First-principles data

Formula & Space group & Case & Functional & Result \\
\hline
ScPt2Ga & Fm-3m & - & LDA & mean density of states in a window of roughly ±0.2 eV centred on E$_F$ 0.448 states/eV per atom; mean Fermi velocity ⟨v$_F$⟩ 7.015 10⁵ m/s \\
PbTiO3 & P4mm & at 12 GPa & LDA & reciprocal of the direction-averaged inverse hole effective mass 0.398 m0 \\